TiReO4 in I41md | r²SCAN+U | compression modulus: 249 GPa
Sc2CrS4 in I41/amd | DFT-r2SCAN | compression modulus: 63 GPa
ScMgCu4 in F-43m | DFT-r2SCAN | compression modulus: 114 GPa
monoclinic sodium chromium rhenium oxide (Na2CrReO6) in P21/c | r²SCAN+U | compression modulus: 142 GPa
cubic Hf7InPd8Sn7V in F-43m | DFT-r2SCAN | compression modulus: 129 GPa
orthorhombic As6Co4Ga6IrMnO18Sr12 in C222 | DFT-r2SCAN | compression modulus: 98 GPa
orthorhombic lithium molybdenum oxide (LiMo2O4) in Imma | r²SCAN+U | compression modulus: 91 GPa
Li2GeIrO6 in P2221 | DFT-r2SCAN | compression modulus: 130 GPa